Computed values

| formula | theory | remark | result |
|---|---|---|---|
| cubic PbSe(110)/half-Heusler NbFeSb(110) stack | r2SCAN+rVV10 with HSE06 band edges | this method missed its lab check | hole barrier from PbSe into NbFeSb -0.07 eV; electron barrier from NbFeSb into PbSe -1.17 eV |
| P21 Te2O5(001) on P-6m2 InSe(0001) | r2SCAN+rVV10 with HSE06 band edges | - | hole barrier from Te₂O₅ into InSe -2.36 eV; electron barrier from InSe into Te₂O₅ -0.14 eV |
| monoclinic HfSe₃(001)/orthorhombic BaAu₂P₄(001) stack | r2SCAN+rVV10 with HSE06 band edges | - | hole barrier from HfSe₃ into BaAu₂P₄ -0.17 eV; electron barrier from BaAu₂P₄ into HfSe₃ -0.11 eV |
| tetragonal AlInAs₂(001) [zincblende (100)]/chalcopyrite MgGeAs₂(001) stack | r2SCAN+rVV10 with HSE06 band edges | not checked against measurements | hole barrier from AlInAs₂ into MgGeAs₂ 0.00 eV; electron barrier from MgGeAs₂ into AlInAs₂ -0.11 eV |